First-principles data

| Compound | Space group | System | Functional | Density of states within about 0.4 eV of the Fermi level [states/eV per atom] |
|---|---|---|---|---|
| hexagonal hafnium ditelluride | P63mc | neutral Te_i defect, 24-atom cell | mBEEF | 0.366 |